{"formula": "bare Mo(110) surface versus an amorphous Si3N4 surface with 4.3 NH2 per nm² and 4.3 NH per nm²", "case": "initial uptake of MoCl5 after the inhibitor butanal (100 Pa; a full layer wherever it stays), precursor pressure at the surface 10 Pa", "xc": "transition-state theory on rev-vdW-DF2//r²SCAN+rVV10 (no better than guessing on published processes)", "remark": "this method missed its lab check on sticking probabilities; first steps on ideal surfaces, not a film's selectivity; one patch of a glass that a learned potential made; the limits are for a further step that takes 1 s or no time; the slab has a lower form; this approach missed its lab check on selectivity; uptake on Mo(110) is rough; uptake on Si3N4 may be too high", "lower estimate of log10 of the relative uptake rate, Mo(110) vs. Si3N4, at T = 400 °C": -8.6, "lower estimate of log10 of the relative uptake rate, Mo(110) vs. Si3N4, at T = 550 °C": -10.3, "upper end of the range of log10(rate on Mo(110) / rate on Si3N4) for uptake at 400 °C": -4.9, "upper end of the range of log10(rate on Mo(110) / rate on Si3N4) for uptake at 550 °C": -3.9}